Formula, System, Theory, Remark, Result
a-SiO2 with OH coverage of 4.1 nm⁻², "surface O atom (bonded to Si, and to Zr of the adsorbate; accepting an H bond from O; 0.2 Å below the adsorbate-free surface's top heavy atom) beside reacted ZrCp(NMe2)3 (turned into C11H24N3Zr (with H from the slab, on O)), surface coverage 0.69 nm⁻²", HSE06 ΔSCF on r²SCAN+rVV10 geometries, "its lab check passed, but had no case like this; one small patch, and a learned potential made the glass; the surface is metastable, as it has a lower form; other products may be lower", O 1s XPS peak position on a binding-energy scale zeroed at the adsorbate-free surface's vacuum level and calibrated with one measured line 536.16 eV; O 1s relative binding energy (substrate line set to zero) -2.01 eV
"Al2O3 (amorphous, 7.2 surface F per nm²)", surface O atom (bonded to 3 Al; 2.3 Å below the surface's top heavy atom), HSE06 ΔSCF on r²SCAN+rVV10 geometries, "its lab check passed, but had no case like this; one small patch, and a learned potential made the glass; the surface is metastable, as it has a lower form", "EB(O 1s) (E_vac = 0, calibrated to one experimental line) 538.76 eV; O 1s relative binding energy (substrate line set to zero) 1.05 eV"
OH-terminated m-HfO2(001) (7.6 bridging OH nm⁻²), "surface O atom (bonded to H and 2 Hf; accepting an H bond from O, donating an H bond to O; 0.2 Å below the adsorbate-free surface's top heavy atom) beside reacted acetylacetone (enol) (split into C5H7O2 (on Hf) and H (on O)), surface coverage 0.95 nm⁻²", PBEsol ΔSCF on r²SCAN+rVV10 geometries, "its lab check passed, but had no case like this; other products may be lower", O 1s XPS peak position on a binding-energy scale zeroed at the adsorbate-free surface's vacuum level and calibrated with one measured line 536.32 eV; O 1s relative binding energy (substrate line set to zero) 0.91 eV